N vacancy with added OH near the interface of Al2O3 on GaN(0001), Ga-face GaN(0001)/Al2O3, interface no. 1, 1.5 Å on the GaN side by DFT-HSE06 (remark: one site in one model; the passivant doesn't stay bonded at the defect; not checked against measurements) → dissociation energy into the defect plus a free OH radical (positive if bound), charge 0 conserved 4.69 eV
a regular Si-Si bond with added OH near the interface of SiO2 on Si(001) (model 2), 1.9 Å into the Si from interface 1 by DFT-r2SCAN (remark: one site in one model; a lower structure may be missing; not checked against measurements) → dissociation energy into the defect plus a free OH radical (positive if bound), charge +1 conserved 5.79 eV, binding energy relative to the gas-phase OH radical (positive when bound), Fermi energy at the VBM of Si 4.23 eV, binding energy (positive if bound) relative to a free OH radical, Fermi level at mid-gap of Si 3.85 eV, OH-radical binding energy, positive if bound, Fermi level at the conduction-band bottom of Si 3.47 eV